Simulation summary

Cs2Sb (100) [#62], thickness t = 16.0 Å; N12 (remark: doubtful: it includes the strain energy of another functional's geometry); surface energy per unit area: 0.12 J/m²
GaAl2Sb3 [#3], In substituting for Ga, on 1 of 4 sublattice sites; N12 (remark: doubtful: it includes the strain energy of another functional's geometry); energy of substitution: 0.26 eV
SrMoF6 [Fm-3m], (001) surface, 13.0 Å film; HSE; magnetic moment: 0.25 μ_B/atom
TlCu3Se2 [#12]; HSE; formation enthalpy: -0.32 eV per atom
InGa2V3C3Ge3, sheet; r²SCAN; mean distance to the closest neighbouring atom: 2.259 Å; distance between the outermost atomic planes: 5.001 Å; lattice parameter a: 5.032 Å; average distance from In to its 9 nearest neighbors: 2.937 Å; average distance from Ga to its 9 nearest neighbors: 2.852 Å
Ga7AlP8 [Cm]; EV93; theoretical max. energy gap near E_F: 1.171 eV; theoretical energy gap between occupied and unoccupied states: 1.171 eV
Ba2Cu2Cd2S5 [C2/m], Zn substituting for Cu, 1 in 6; HSE (remark: doubtful: it includes the strain energy of another functional's geometry); energy of substitution: 0.87 eV
In2SbSe (110) [#123], thickness t = 5.9 Å; BEEF-vdW (remark: doubtful: it includes the strain energy of another functional's geometry); surface energy per unit area: 0.20 J/m²